PET-MAD-S 1.6 (machine-learned potential) run on molybdenum(IV) selenide (MoSe2), two-dimensional crystal, +3% equibiaxial in-plane strain finished: energy relative to the unstrained cell = 20.18 meV/atom, mean in-plane stress, positive in tension = 3.196 N/m
DFT (PBE) run on Al2TaNbO8 in Cm finished: formation energy = -2.87 eV per atom